{"compound": "clean (110) surface of tungsten", "system": "trichloro(cyclopentadienyl)hafnium adsorbed on a full inhibitor layer of butanethiol (bound by BuSH → C4H9* + S* + ½ H2; 2.7 per nm²), supercell area 1.48 nm², p_gas = 10 Pa", "method": "transition-state theory on rev-vdW-DF2//r2SCAN+rVV10", "remark": "not checked against measurements; with estimated vibrations", "log₁₀ of the equilibrium fractional surface coverage of the undissociated molecule at 250 °C, reactions excluded": -8.3}
{"compound": "clean (0001) surface of ruthenium", "system": "tetrakis(dimethylamido)hafnium adsorbed on a full inhibitor layer of trimethoxy(propyl)silane (bound by Si(nPr)(OMe)3 → SiC6H15O3* + ½ H2; 1.9 per nm²), supercell area 1.57 nm², p_gas = 10 Pa", "method": "transition-state theory on r2SCAN+rVV10", "remark": "not checked against measurements; with estimated vibrations", "log₁₀ of the equilibrium fractional surface coverage of the undissociated molecule at 250 °C, reactions excluded": -8.5}
{"compound": "OH-terminated amorphous SiO₂ (4.1 OH nm⁻²)", "system": "hexanethiol adsorbed, supercell area 1.45 nm², p_gas = 10 Pa", "method": "transition-state theory on ωB97M-V//r2SCAN+rVV10", "remark": "not checked against measurements; one patch of a glass that a learned potential made; the slab has a lower form", "log₁₀ of the equilibrium fractional surface coverage of the undissociated molecule at 250 °C, reactions excluded": -4.6}
{"compound": "clean (111) surface of copper", "system": "tricarbonyl(trimethylenemethane)ruthenium adsorbed on a full inhibitor layer of hexafluoroacetylacetone (enol) (bound by Hhfac → C5HO2F6* + ½ H2; 2.7 per nm²), supercell area 1.48 nm², p_gas = 10 Pa", "method": "transition-state theory on rev-vdW-DF2//r2SCAN+rVV10", "remark": "not checked against measurements; with estimated vibrations", "log₁₀ of the equilibrium fractional surface coverage of the undissociated molecule at 250 °C, reactions excluded": -11.5}